formula	symmetry	case	functional	remark	result
rutile germanium(IV) oxide	P42/mnm	point defect Pt_{Ge}, net magnetization 1 μB (q = +1), 0 μB (q = 0)	HISS	such values missed their lab check	Franck–Condon energy E_FC in final charge state +1, from the ground-state geometry of initial charge state 0 0.77 eV; Huang–Rhys factor in charge state +1, starting from the geometry of charge state 0 10; effective phonon energy at charge +1, +1/0 configuration coordinate 70 meV; Franck–Condon energy E_FC in final charge state 0, from the ground-state geometry of initial charge state +1 0.82 eV; Huang–Rhys factor in charge state 0, starting from the geometry of charge state +1 10; effective phonon energy at charge 0, +1/0 configuration coordinate 73 meV
aluminium nitride	-	H_{i}-Ti_{Al} associate, net magnetization 0 μB (q = +2), 1 μB (q = +1), metastable geometry for q = +1	DD-r2SCAN	one charge is never the lowest (negative U); the pair isn't bound at some charges; such values missed their lab check	Franck–Condon energy E_FC in final charge state +2, from the ground-state geometry of initial charge state +1 0.92 eV; Huang–Rhys factor in charge state +2, starting from the geometry of charge state +1 12; effective phonon energy at charge +2, +2/+1 configuration coordinate 71 meV; Franck–Condon energy E_FC in final charge state +1, from the ground-state geometry of initial charge state +2 0.92 eV; Huang–Rhys factor in charge state +1, starting from the geometry of charge state +2 13; effective phonon energy at charge +1, +2/+1 configuration coordinate 66 meV
cubic boron nitride	-	point defect B_{N}, net magnetization 0 μB (q = +2), 1 μB (q = +1)	DFT (r2SCAN)	the spin is unsure; one charge would lose its carrier to a band; such values missed their lab check	Franck–Condon energy E_FC in final charge state +2, from the ground-state geometry of initial charge state +1 0.52 eV; Huang–Rhys factor in charge state +2, starting from the geometry of charge state +1 5.8; effective phonon energy at charge +2, +2/+1 configuration coordinate 75 meV; Franck–Condon energy E_FC in final charge state +1, from the ground-state geometry of initial charge state +2 0.71 eV; Huang–Rhys factor in charge state +1, starting from the geometry of charge state +2 6.2; effective phonon energy at charge +1, +2/+1 configuration coordinate 106 meV
monoclinic hafnium(IV) oxide	P21/c	O_{i}-H_{i} associate, net magnetization 1 μB (q = +2), 0 μB (q = +1), metastable geometry for q = +1	DD-r2SCAN	the pair isn't bound at some charges; one charge is only metastable; such values missed their lab check	Franck–Condon energy E_FC in final charge state +1, from the ground-state geometry of initial charge state +2 1.73 eV
rutile SnO2	P42/mnm	Cr on Sn's site, net spin 1 μB at charge +1 and 2 μB at charge 0	HISS	the spin is unsure; such values missed their lab check	Franck–Condon energy E_FC in final charge state +1, from the ground-state geometry of initial charge state 0 0.85 eV; Huang–Rhys factor in charge state +1, starting from the geometry of charge state 0 20; effective phonon energy at charge +1, +1/0 configuration coordinate 34 meV; Franck–Condon energy E_FC in final charge state 0, from the ground-state geometry of initial charge state +1 1.13 eV; Huang–Rhys factor in charge state 0, starting from the geometry of charge state +1 29; effective phonon energy at charge 0, +1/0 configuration coordinate 34 meV
wurtzite GaN	P63mc	Be on Ga's site next to F on N's site, net spin 1 μB at charge 0 and 0 μB at charge -1	DFT (r2SCAN)	one charge is never the lowest (negative U); such values missed their lab check	Franck–Condon energy E_FC in final charge state 0, from the ground-state geometry of initial charge state -1 1.05 eV; Huang–Rhys factor in charge state 0, starting from the geometry of charge state -1 43; effective phonon energy at charge 0, 0/-1 configuration coordinate 22 meV; Franck–Condon energy E_FC in final charge state -1, from the ground-state geometry of initial charge state 0 0.86 eV; Huang–Rhys factor in charge state -1, starting from the geometry of charge state 0 27; effective phonon energy at charge -1, 0/-1 configuration coordinate 28 meV
4H-carborundum	-	Cl_{C}-As_{Si} associate, in the hh configuration (C on h, Si on h), M = 0 μB (q = +2) and 1 μB (q = +1), metastable structure at q = +2	DD-r2SCAN	depends on the cell's size; such values missed their lab check	Franck–Condon energy E_FC in final charge state +2, from the ground-state geometry of initial charge state +1 0.74 eV; Huang–Rhys factor in charge state +2, starting from the geometry of charge state +1 13; effective phonon energy at charge +2, +2/+1 configuration coordinate 53 meV; Franck–Condon energy E_FC in final charge state +1, from the ground-state geometry of initial charge state +2 0.43 eV; Huang–Rhys factor in charge state +1, starting from the geometry of charge state +2 7.8; effective phonon energy at charge +1, +2/+1 configuration coordinate 47 meV
C	Fd-3m	W on C's site, net spin 0 μB at charge +2 and 1 μB at charge +1	DFT (r2SCAN)	one charge would lose its carrier to a band; such values missed their lab check	Franck–Condon energy E_FC in final charge state +2, from the ground-state geometry of initial charge state +1 0.81 eV; Huang–Rhys factor in charge state +2, starting from the geometry of charge state +1 27; effective phonon energy at charge +2, +2/+1 configuration coordinate 31 meV; Franck–Condon energy E_FC in final charge state +1, from the ground-state geometry of initial charge state +2 0.87 eV; Huang–Rhys factor in charge state +1, starting from the geometry of charge state +2 39; effective phonon energy at charge +1, +2/+1 configuration coordinate 23 meV
monoclinic gallium sesquioxide	-	point defect As_{Ga}, Ga site with 6 O ligands, mean bond length 2.00 Å, net spin moment 1 μB when the charge is +1 and 0 μB when it is 0, metastable geometry at charge +1	DD-r2SCAN	one charge is never the lowest (negative U); such values missed their lab check	Franck–Condon energy E_FC in final charge state +1, from the ground-state geometry of initial charge state 0 1.38 eV; Huang–Rhys factor in charge state +1, starting from the geometry of charge state 0 34; effective phonon energy at charge +1, +1/0 configuration coordinate 36 meV; Franck–Condon energy E_FC in final charge state 0, from the ground-state geometry of initial charge state +1 1.42 eV; Huang–Rhys factor in charge state 0, starting from the geometry of charge state +1 39; effective phonon energy at charge 0, +1/0 configuration coordinate 32 meV
rutile (titanium(IV) oxide)	-	vanadium at the Ti position, net magnetization 0 μB (q = +1), 1 μB (q = 0)	DFT (r2SCAN)	depends on the cell's size; from an extrapolated curve; such values missed their lab check	Franck–Condon energy E_FC in final charge state 0, from the ground-state geometry of initial charge state +1 1.00 eV; Huang–Rhys factor in charge state 0, starting from the geometry of charge state +1 29
hexagonal lanthanum sesquioxide	P-3m1	vanadium at the La position, net magnetization 3 μB (q = -1), 4 μB (q = -2), metastable geometry for q = -1	HISS	it has rearranged away from the named sites; such values missed their lab check	Franck–Condon energy E_FC in final charge state -1, from the ground-state geometry of initial charge state -2 1.26 eV; Huang–Rhys factor in charge state -1, starting from the geometry of charge state -2 37; effective phonon energy at charge -1, -1/-2 configuration coordinate 29 meV; Franck–Condon energy E_FC in final charge state -2, from the ground-state geometry of initial charge state -1 1.15 eV; Huang–Rhys factor in charge state -2, starting from the geometry of charge state -1 33; effective phonon energy at charge -2, -1/-2 configuration coordinate 30 meV
baddeleyite (zirconium(IV) oxide)	-	point defect Nb_{Zr}, net magnetization 1 μB (q = 0), 2 μB (q = -1)	DFT (r2SCAN)	such values missed their lab check	Franck–Condon energy E_FC in final charge state 0, from the ground-state geometry of initial charge state -1 0.74 eV; Huang–Rhys factor in charge state 0, starting from the geometry of charge state -1 12; effective phonon energy at charge 0, 0/-1 configuration coordinate 52 meV; effective phonon energy at charge -1, 0/-1 configuration coordinate 48 meV
germanium	-	point defect Sr_{Ge}	DD-RSH-CAM	an unsure finite-size correction; not converged with the cell's size; a charge may not be stable; unreliable, as a larger cell changes the relaxation energy greatly; this method missed its lab check on levels	structural relaxation energy after a defect of charge -1 captures an electron 0.27 eV
zinc-blende GaAs	F-43m	S on As's site next to a vacancy of As, net spin 0 μB at charge +2 and 1 μB at charge +1	DD-r2SCAN	one charge is never the lowest (negative U); the pair isn't bound at some charges; such values missed their lab check	Franck–Condon energy E_FC in final charge state +2, from the ground-state geometry of initial charge state +1 0.58 eV; Franck–Condon energy E_FC in final charge state +1, from the ground-state geometry of initial charge state +2 0.53 eV
rhombohedral dibismuth triselenide	-	point defect Ni_{i}	hybrid DFT (HSE06)	a lower state may be missing; unreliable, as a larger cell changes the relaxation energy greatly; this method missed its lab check on levels	structural relaxation energy after a defect of charge +1 captures a hole 0.51 eV
beta-trisilicon tetranitride	-	H_{i}-Mg_{Si} associate, net magnetization 1 μB (q = -2), 0 μB (q = -3)	HISS	one charge is never the lowest (negative U); it has rearranged away from the named sites; the pair isn't bound at some charges; such values missed their lab check	Franck–Condon energy E_FC in final charge state -2, from the ground-state geometry of initial charge state -3 2.32 eV; Franck–Condon energy E_FC in final charge state -3, from the ground-state geometry of initial charge state -2 1.90 eV
elemental silicon	-	C_{i}-Sn_{Si} associate, net magnetization 0 μB (q = 0), 1 μB (q = -1)	DFT (r2SCAN)	such values missed their lab check	Franck–Condon energy E_FC in final charge state 0, from the ground-state geometry of initial charge state -1 0.09 eV; Huang–Rhys factor in charge state 0, starting from the geometry of charge state -1 3.9; effective phonon energy at charge 0, 0/-1 configuration coordinate 22 meV; Franck–Condon energy E_FC in final charge state -1, from the ground-state geometry of initial charge state 0 0.07 eV; Huang–Rhys factor in charge state -1, starting from the geometry of charge state 0 3.5; effective phonon energy at charge -1, 0/-1 configuration coordinate 19 meV
sapphire (aluminum(III) oxide)	-	point defect W_{Al}, net magnetization 2 μB (q = +1), 3 μB (q = 0)	DFT (r2SCAN)	a lower state was found; such values missed their lab check	Franck–Condon energy E_FC in final charge state +1, from the ground-state geometry of initial charge state 0 1.07 eV; Huang–Rhys factor in charge state +1, starting from the geometry of charge state 0 12; effective phonon energy at charge +1, +1/0 configuration coordinate 84 meV; Franck–Condon energy E_FC in final charge state 0, from the ground-state geometry of initial charge state +1 1.08 eV; Huang–Rhys factor in charge state 0, starting from the geometry of charge state +1 12; effective phonon energy at charge 0, +1/0 configuration coordinate 83 meV
cubic BAs	F-43m	Sc on B's site, net spin 1 μB at charge +1 and 0 μB at charge 0	hybrid DFT (HSE06)	it has rearranged away from the named sites; from an extrapolated curve; such values missed their lab check	Franck–Condon energy E_FC in final charge state +1, from the ground-state geometry of initial charge state 0 0.44 eV; Huang–Rhys factor in charge state +1, starting from the geometry of charge state 0 26
zinc monoxide	-	point defect Te_{O}, net magnetization 0 μB (q = +6), 1 μB (q = +5)	HISS	the same atoms are lower as another defect; it has rearranged away from the named sites; one charge is never the lowest (negative U); an unsure charge correction; such values missed their lab check	Franck–Condon energy E_FC in final charge state +6, from the ground-state geometry of initial charge state +5 2.67 eV
CuAu-ordered Ga0.5Al0.5As	P-4m2	point defect Fe_{Al}, ordered alloy	DD-RSH-CAM	unreliable, as a larger cell changes the relaxation energy greatly; this method missed its lab check on levels	structural relaxation energy after a defect of charge 0 captures an electron 0.13 eV; avg. phonon energy (e⁻ capture at q = 0) 32 meV
zinc blende Si0.5Ge0.5	F-43m	H_{i}-C_{Si} associate, ordered alloy, total magnetic moment 1 μB for q = 0 and 0 μB for q = -1, metastable configuration for q = -1	hybrid DFT (HSE06)	the same atoms are lower as another defect; such values missed their lab check	Franck–Condon energy E_FC in final charge state 0, from the ground-state geometry of initial charge state -1 0.22 eV; Huang–Rhys factor in charge state 0, starting from the geometry of charge state -1 15; effective phonon energy at charge 0, 0/-1 configuration coordinate 15 meV; Franck–Condon energy E_FC in final charge state -1, from the ground-state geometry of initial charge state 0 0.15 eV; Huang–Rhys factor in charge state -1, starting from the geometry of charge state 0 11; effective phonon energy at charge -1, 0/-1 configuration coordinate 14 meV
α-quartz silicon(IV) oxide	-	Na_{i}-Ge_{Si} associate, net magnetization 0 μB (q = +1), 1 μB (q = 0), metastable geometry for q = 0	DD-r2SCAN	one charge is never the lowest (negative U); such values missed their lab check	Franck–Condon energy E_FC in final charge state +1, from the ground-state geometry of initial charge state 0 2.85 eV; Huang–Rhys factor in charge state +1, starting from the geometry of charge state 0 98; effective phonon energy at charge +1, +1/0 configuration coordinate 26 meV; effective phonon energy at charge 0, +1/0 configuration coordinate 30 meV; emission linewidth at 0 K for hole capture by the 0 charge state 0.74 eV
zircon-type ZrSiO4	-	point defect Vac_{Si}, net magnetization 0 μB (q = -2), 1 μB (q = -3), metastable geometry for q = -3	DFT (r2SCAN)	one charge is never the lowest (negative U); such values missed their lab check	Franck–Condon energy E_FC in final charge state -2, from the ground-state geometry of initial charge state -3 0.94 eV; Huang–Rhys factor in charge state -2, starting from the geometry of charge state -3 23; effective phonon energy at charge -2, -2/-3 configuration coordinate 32 meV; Franck–Condon energy E_FC in final charge state -3, from the ground-state geometry of initial charge state -2 0.83 eV; Huang–Rhys factor in charge state -3, starting from the geometry of charge state -2 21; effective phonon energy at charge -3, -2/-3 configuration coordinate 30 meV
indium gallium zinc oxide	P2/m	H_{i}-Vac_{In} associate, cation-ordered structure, In site coordinated by 6 O, average distance 2.19 Å, total magnetic moment 1 μB for q = -1 and 0 μB for q = -2	hybrid DFT (HSE06)	from an extrapolated curve; such values missed their lab check	Franck–Condon energy E_FC in final charge state -1, from the ground-state geometry of initial charge state -2 1.02 eV; Huang–Rhys factor in charge state -1, starting from the geometry of charge state -2 32
CaF2	Fm-3m	La on Ca's site, net spin 1 μB at charge 0 and 0 μB at charge -1, in a metastable form at charge 0	DFT (r2SCAN)	such values missed their lab check	Franck–Condon energy E_FC in final charge state 0, from the ground-state geometry of initial charge state -1 1.20 eV; Huang–Rhys factor in charge state 0, starting from the geometry of charge state -1 28; effective phonon energy at charge 0, 0/-1 configuration coordinate 35 meV; Franck–Condon energy E_FC in final charge state -1, from the ground-state geometry of initial charge state 0 1.14 eV; Huang–Rhys factor in charge state -1, starting from the geometry of charge state 0 26; effective phonon energy at charge -1, 0/-1 configuration coordinate 35 meV